Calculated properties

According to DFT-PBEsol, TiCo5Al4(101) surface [P4/mmm, No. 123] (11.2 Å thick film) has a mean distance to the nearest neighbour of 2.408 Å, a distance between the film's outermost nuclei of 10.39 Å and a shortest distance between two atoms of 2.294 Å. At the r2SCAN+rVV10 level, a freestanding sheet of GeSbTe3 [R3m, No. 160] (1-layer) shows a mean distance to the nearest neighbour of 2.914 Å, a height between the outermost atoms of 7.312 Å and a lattice constant a of 4.078 Å. At the DFT (r2SCAN) level, CuTiGe(010) surface [Pnma, No. 62] (9.5 Å thick film) shows a mean distance to the nearest neighbour of 2.456 Å, a distance between the film's outermost nuclei of 7.963 Å and a shortest distance between two atoms of 2.338 Å. According to DFT (r2SCAN), Rh8Pt(100) surface [I4/mmm, No. 139] (8.1 Å thick film) has a mean distance to the nearest neighbour of 2.580 Å, a distance between the film's outermost nuclei of 6.483 Å and a shortest distance between two atoms of 2.531 Å. According to r2SCAN+rVV10, a freestanding sheet of GeTiSe3 [R-3, No. 148] (1-layer) has a mean distance to the nearest neighbour of 2.424 Å, a height between the outermost atoms of 3.345 Å and a lattice constant a of 6.356 Å. According to DFT (r2SCAN), TiIrAu(100) surface [C2/m, No. 12] (8.7 Å thick film) has a mean distance to the nearest neighbour of 2.648 Å, a distance between the film's outermost nuclei of 7.374 Å and a shortest distance between two atoms of 2.564 Å. According to DFT (r2SCAN), Sr2CuGaO3S(100) surface [P4/nmm, No. 129] (7.7 Å thick film) has a mean distance to the nearest neighbour of 2.129 Å, a distance between the film's outermost nuclei of 6.438 Å and a shortest distance between two atoms of 1.821 Å. At the DFT (r2SCAN) level, Ir5Pt(010) surface [Cmmm, No. 65] (11.6 Å thick film) shows a mean distance to the nearest neighbour of 2.674 Å, a distance between the film's outermost nuclei of 9.524 Å and a shortest distance between two atoms of 2.665 Å. At the DFT-PBEsol level, a (001)-oriented film of Ti5WRu6 (~13 Å slab cut parallel to {110} of the cubic parent structure, with Ir occupying the outermost Ru sites) shows a mean distance to the nearest neighbour of 2.610 Å, a height between the outermost atoms of 11.18 Å and a distance from a replaced site to the nearest atom of the rest of the film of 2.537 Å. At the HSE06+D3 level, a sheet of Ti2PdS6 [P-1] (3 layers) shows a mean distance to the nearest neighbour of 2.280 Å, a height between the outermost atoms of 14.82 Å and a mean spacing of the layers of 5.686 Å. At the hybrid DFT (HSE06) level, SrScCuTe3(010) surface [P2_1/m, No. 11] (6.3 Å thick film) shows a mean distance to the nearest neighbour of 2.734 Å, a distance between the film's outermost nuclei of 5.521 Å and a shortest distance between two atoms of 2.537 Å. At the DFT-PBEsol level, a (100)-oriented film of Co3Ga (thickness of about 7 Å, with substitution of the outermost Ga by Al) shows a mean distance to the nearest neighbour of 2.402 Å, a height between the outermost atoms of 5.589 Å and a distance from a replaced site to the nearest atom of the rest of the film of 2.513 Å. At the DFT (r2SCAN) level, Ir3Rh(100) surface [I4/mmm, No. 139] (5.7 Å thick film) shows a mean distance to the nearest neighbour of 2.641 Å, a distance between the film's outermost nuclei of 3.691 Å and a shortest distance between two atoms of 2.621 Å. At the DFT (r2SCAN) level, LaAlSi2(11-20) surface [P-3m1, No. 164] (10.4 Å thick film) shows a mean distance to the nearest neighbour of 2.607 Å, a distance between the film's outermost nuclei of 8.662 Å and a shortest distance between two atoms of 2.367 Å. At the DFT (r2SCAN) level, the (110) surface of Ru4RhPt3 [P4mm] (7.6 Å film) shows a mean distance to the nearest neighbour of 2.575 Å, a distance between the film's outermost nuclei of 5.778 Å and a shortest distance between two atoms of 2.494 Å. At the DFT-PBEsol level, a (100)-oriented film of ZrAu2 (thickness of about 7 Å, with substitution of the outermost Au by Ag) shows a mean distance to the nearest neighbour of 2.772 Å, a height between the outermost atoms of 5.287 Å and a distance from a replaced site to the nearest atom of the rest of the film of 2.827 Å. At the DFT-PBEsol level, PbO2(100) surface [Pnnm, No. 58] (12.5 Å thick film) shows a mean distance to the nearest neighbour of 2.153 Å, a distance between the film's outermost nuclei of 12.12 Å and a shortest distance between two atoms of 2.126 Å. At the DFT (r2SCAN) level, WNi3Zn2(110) surface [P4/mmm, No. 123] (5.6 Å thick film) shows a mean distance to the nearest neighbour of 2.477 Å, a distance between the film's outermost nuclei of 3.929 Å and a shortest distance between two atoms of 2.402 Å. According to DFT (r2SCAN), the (001) surface of Ca5Pt2 [C2/c] (7.5 Å film) has a mean distance to the nearest neighbour of 2.834 Å, a distance between the film's outermost nuclei of 6.326 Å and a shortest distance between two atoms of 2.735 Å. At the DFT-PBEsol level, NiPt(11-20) surface [P3m1, No. 156] (8.0 Å thick film) shows a mean distance to the nearest neighbour of 2.465 Å, a distance between the film's outermost nuclei of 6.716 Å and a shortest distance between two atoms of 2.333 Å. According to DFT (r2SCAN), the (11-20) surface of Zr4CuC2N [R-3m] (6.6 Å film) has a mean distance to the nearest neighbour of 2.223 Å, a distance between the film's outermost nuclei of 5.068 Å and a shortest distance between two atoms of 2.118 Å. At the DFT (r2SCAN) level, Ge3SeTe2(11-20) surface [P3m1, No. 156] (4.1 Å thick film) shows a mean distance to the nearest neighbour of 2.660 Å, a distance between the film's outermost nuclei of 2.061 Å and a shortest distance between two atoms of 2.532 Å. According to DFT (r2SCAN), the (110) surface of HgTl [Pm-3m] (10.6 Å film) has a mean distance to the nearest neighbour of 3.249 Å, a distance between the film's outermost nuclei of 8.220 Å and a shortest distance between two atoms of 3.220 Å. At the DFT (r2SCAN) level, Hf3Fe2Cu(110) surface [P4/mmm, No. 123] (4.4 Å thick film) shows a mean distance to the nearest neighbour of 2.491 Å, a distance between the film's outermost nuclei of 2.233 Å and a shortest distance between two atoms of 2.444 Å.